{"compound": "vapor-phase elimination of atomic F from TaF5(OH2) to give TaF4(OH2)", "method": "B2GP-PLYP-D3(BJ)//ωB97X-D3(BJ)", "remark": "not checked against measurements", "BDE at 0 K [eV]": 6.29}
{"compound": "clean Ru(0001) surface", "system": "reaction Ru(EtCp)2 → C14H17Ru* + H* (by C-H scission; Ru(EtCp)2 = bis(ethylcyclopentadienyl)ruthenium) at a full inhibitor layer of acetylacetone (enol) (bound by Hacac → C5H7O2* + ½ H2; 2.5 per nm²), less one molecule per cell,, 1.57 nm² surface unit cell", "method": "optB88-vdW//r2SCAN+rVV10", "remark": "not checked against measurements", "ΔE‡ relative to the separated reactants [eV]": -0.24, "activation barrier relative to the adsorbed state [eV]": 0.97, "ETS(inhibited) − ETS(uninhibited), each at its best site [eV]": 1.43, "E(adsorbed products) − E(separated reactants) [eV]": -0.84}
{"compound": "4H-SiC", "system": "Si-site P (P(Si)), substitutional site 2a, coordination number 4 with C ligands, mean bond length at the site 1.88 Å", "measured": "SiC (4H, P63mc): defect level below the conduction band 54 meV, or 0.054 eV (for P, donor), defect level below the conduction band 60 meV (for P, donor, hexagonal site)", "method": "r2SCAN with HSE06 band edges + a hydrogenic model with r2SCAN's band mass", "remark": "the host's gap may be too narrow; this method missed its lab check", "E(+1/0) - E_VBM [eV]": 3.09, "E_CBM - E(+1/0) [eV]": 0.05}
{"compound": "isolated Au adatom at the A-type step (square microfacet) of Ni(111)", "method": "transition-state theory on r2SCAN+rVV10 with RPBE's prefactor", "remark": "this method missed its lab check on barriers; only a scale, as the barrier is under 3 kT", "k_terrace per path for hopping (T = 100 °C) [s⁻¹]": 5e+10, "k_terrace per path for hopping (T = 250 °C) [s⁻¹]": 1.2e+11, "k_terrace per path for hopping (T = 400 °C) [s⁻¹]": 1.9e+11}